Simulation summary

DFT (PBEsol) predicts that BiSn$_{2}$Cu [P2$_{1}$/m] (keeping the AgSn$_{2}$Bi lattice) has a density of states within about 0.2 eV of the Fermi energy of 0.553 states/eV per atom.

r2SCAN meta-GGA predicts that Ni$_{2}$Pd$_{2}$CoFe$_{5}$ [P4/mmm] ((001)-plane biaxial strain: -1%) has a density of states within about 0.2 eV of the Fermi energy of 0.614 states/eV per atom, a spin polarisation near the Fermi level of -56.00 %, a highest spin moment of any atom of 3.220 Bohr magnetons, an energy relative to the unstrained structure of 1.198 meV atom⁻¹ and a direction-averaged in-plane stress σ$_{ip}$ (positive for tension) of -1.700 GPa.

AM05 gives Mg4La2PtAg [Amm2] a density of states within about 0.2 eV of the Fermi energy of 0.575 states/eV per atom.

HSE06+D3(BJ) predicts that Hf2ZrSe4Te2 [Cm] (at 6 GPa) has a density of states within about 0.2 eV of the Fermi energy of 0.074 states/eV per atom.